r²SCAN gives a Ga atom (bonded to 6 O; to 5 O without the defect; 3.19 Å from the defect) at interstitial H (charge -1; as a hydroxyl; nearest metals Ga at 2.3 Å, Ga at 2.5 Å, In at 2.7 Å, Ga at 2.9 Å and In at 3.1 Å) in amorphous In-Ga-O with In:Ga = 1:2 (remark: such values missed their lab check; a learned potential made the glass; metals trap two of the electrons, and in HSE06 such forms are almost never as stable as charge +1) a ⁷¹Ga quadrupolar coupling constant C_Q of 15.9 MHz and a η (EFG) of 0.41.